First-principles data

We ran rev-vdW-DF2 on boron outdiffusion at the tungsten (110) surface (θ_B = 1.8 nm⁻², IS: lowest subsurface minimum at depth ≤ 2.15 Å, FS: lowest on-surface minimum) (remark: not checked against measurements; a lower route may have been missed) and found that its overall ΔE‡ (no ZPE correction) is 1.38 eV, its shift in activation energy due to zero-point vibrations is -0.05 eV and its rate prefactor ν at 300 °C is 1.2e+13 s⁻¹.